Calculated properties

1. Hf5In2 [No. 2], Pb_In, substituted fraction x = 1/8: HSE06 hybrid DFT DOS within ~0.4 eV of EF 0.668 states/eV per atom
2. Ca2ZnO3 [No. 71], neutral Ca_Zn, 30-site supercell: GW (G₀W₀@r2SCAN) computed widest gap in the density of states around EF 5.020 eV, computed HOMO-LUMO gap 5.020 eV
3. Sr2Rh2GeSi [P4mm], neutral Sr vacancy (next to 4 Rh and 4 Si), 24-atom cell, from the pure elements: vdW-DF3-opt2 defect formation energy 2.52 eV
4. Ca3Zn4 [Immm], (010) surface, 11.1 Å film: HSE06 hybrid DFT work function 3.14 eV
5. Ta2WCo9 [P-3m1], (0001) surface, 6.2 Å film: r2SCAN meta-GGA (remark: doubtful: it includes the strain energy of another functional's geometry) surface energy γ 2.64 J m⁻²
6. SrCaHgP2 [No. 36], (110) slab, 12.3 Å thick film: DFT (PBEsol) valence band maximum below the vacuum level 3.10 eV
7. BaSrZn2SiSn [No. 156], (11-20) slab, 4.4 Å thick film: DFT (PBEsol) conduction band minimum below the vacuum level 2.76 eV
8. D019 MoIr3, Ti_Ir, substituted fraction x = 1/18: r2SCAN meta-GGA DOS within ~0.4 eV of EF 0.668 states/eV per atom